r2SCAN meta-GGA gives MgZnMo2N4 (R3m) an incompressibility of 257 GPa. r2SCAN+rVV10 gives LaSbS (P21/m) an incompressibility of 73 GPa. r2SCAN meta-GGA gives NbO(PO<sub>4</sub>) (Pnma, no. 62) an incompressibility of 60 GPa. r2SCAN meta-GGA predicts that Mo<sub>2</sub>B<sub>2</sub>O<sub>9</sub> (P2<sub>1</sub>/c, no. 14) has an incompressibility of 37 GPa. r2SCAN meta-GGA predicts that Mn<sub>7</sub>Se<sub>8</sub> (C2/m, no. 12) has an incompressibility of 55 GPa. r2SCAN+rVV10 gives SrGa2Sb2 (P63/mmc) an incompressibility of 48 GPa. r2SCAN+U gives Mn4O7 (P-1) an incompressibility of 146 GPa. r2SCAN meta-GGA predicts that RbLiCl2 (Cmcm) has an incompressibility of 20 GPa. r2SCAN+U predicts that perovskite HoVO<sub>3</sub> has an incompressibility of 203 GPa. r2SCAN+rVV10 gives HgCdTeSe (R3m, no. 160) an incompressibility of 48 GPa. GGA-PBEsol gives VPd5Se (P4/mmm) an incompressibility of 160 GPa. r2SCAN meta-GGA gives Sc<sub>2</sub>Au<sub>4</sub>ZnAl (P4/mmm, no. 123) an incompressibility of 125 GPa. r2SCAN meta-GGA predicts that Y2BiSe (P63/mmc) has an incompressibility of 68 GPa. r2SCAN meta-GGA gives Be<sub>7</sub>BO<sub>7</sub>N (P3m1, no. 156) an incompressibility of 243 GPa. r2SCAN meta-GGA gives Ti<sub>4</sub>B<sub>2</sub>N (Pmn2<sub>1</sub>, no. 31) an incompressibility of 207 GPa. r2SCAN meta-GGA predicts that SnAt<sub>2</sub> (P-3m1, no. 164) has an incompressibility of 10 GPa.